First-principles data

chalcopyrite CdGeAs2 (space group I-42d), (110) surface, 4.2 Å film; LDA; surface formation energy 0.59 J/m2
CdAlCrS₄ (space group Imma); PBE; CBM effective mass 0.41 m_e